First-principles data

Formula, Space group, Case, Theory, Result
chalcopyrite AlCuTe2, -, (110) slab, DFT-r2SCAN, surface energy 0.39 J/m^2
Mo3Ga3Si2As, C2, (20-1) surface, r2SCAN+rVV10, surface energy 1.95 J/m^2
C3Ta2W, R-3m, -, DFT-r2SCAN, magnetization M 0.00 μ_B/atom
Nb5O24Sc6Ti, P-1, -, DFT-r2SCAN, formation energy -3.31 eV per atom